| crystal | symmetry | case | theory | result |
|---|---|---|---|---|
| Tl2CaTe2 | R-3m | - | hybrid DFT (HSE06) | calculated bandgap energy 1.02 eV |
| TiSnF6 | P1 | (101) face | DFT (r2SCAN) | surface energy γ 0.28 J/m2 |
| Ru2HfSi | Fm-3m | temperature: 900, bands: hse06, carriers: holes, doping: 19 | phonons at Γ and the response to a field (r2SCAN) | total (electronic + ionic) dielectric constant passed to AMSET 53.6; effective polar optical phonon energy 37 meV |
| AlSbO4 | P-421m | - | DFT (r2SCAN) | net spin moment 0.00 μB/atom |